DFT results

With r2SCAN, we obtain for an O atom (bonded to 2 Ga and 1 Zn; 2.95 Å from the defect) at an O vacancy holding one H (charge +1; as H on metal; the missing O was bonded to 2 Ga and 1 Zn; nearest metals Zn at 2.0 Å, Ga at 2.5 Å, Ga at 3.3 Å, In at 3.6 Å and In at 3.7 Å) in low-density non-crystalline InGaZnO₄ (mass density 4.75 g/cm³) (remark: such values missed their lab check; a learned potential made the glass; includes a lasting rearrangement of the glass) a C_Q(¹⁷O) of 4.62 MHz and a ηQ of 0.88.